| Crystal | Symmetry | Theory | Result |
|---|---|---|---|
| lithium niobate-type zinc metagermanate | - | r2SCAN shifted to the HSE06 gap | no(589 nm) 2.01; refractive index for 589 nm light polarised parallel to the c-axis 1.99 |
| C₁₂H₆Cl₂N₄O₅ | P-1, #2 | r2SCAN+rVV10 shifted to the HSE06 gap | real part of the refractive index at 589 nm with the electric field 41° off the b axis 1.60; refractive index for 589 nm light polarised at an angle of 21° to the a-axis 2.02; n(589 nm) at 44° from c 2.35 |
| Cs₂SiTe₄ | C2/m, #12 | r2SCAN+rVV10 shifted to the HSE06 gap | n(589 nm) at 13° from c 2.43; RI at 589 nm (along b) 2.52; refractive index for 589 nm light polarised at an angle of 19° to the a-axis 3.17 |
| RbCd(CO₃)F | P-6c2, #188 | r2SCAN shifted to the HSE06 gap | no(589 nm) 1.65; refractive index for 589 nm light polarised parallel to the c-axis 1.53 |
| K2DyBiS4 | P2/m | r2SCAN+rVV10 shifted to the HSE06 gap | n (λ = 589 nm, E nearly ⊥ ab) 2.44; RI at 589 nm (along b) 2.70; refractive index for 589 nm light polarised at an angle of 4° to the a-axis 2.70 |
| C₃H₁₁IN₂ | P2₁/c, #14 | r2SCAN+rVV10 shifted to the HSE06 gap | refractive index for 589 nm light polarised at an angle of 35° to the a-axis 1.70; RI at 589 nm (along b) 1.72; n(589 nm) at 21° from c 1.73 |
| Na₂NiGaO₄ | P2/m, #10 | r2SCAN+U shifted to the HSE06 gap | n (λ = 589 nm, E nearly ⊥ ab) 2.04; RI at 589 nm (along b) 2.66; refractive index for 589 nm light polarised at an angle of 4° to the a-axis 3.18 |
| Sr₂CrRuO₆ | C2/m, #12 | r2SCAN+U shifted to the HSE06 gap | RI at 589 nm (along b) 3.07; n (λ = 589 nm, E nearly ⊥ ab) 3.08; refractive index for 589 nm light polarised at an angle of 5° to the a-axis 3.09 |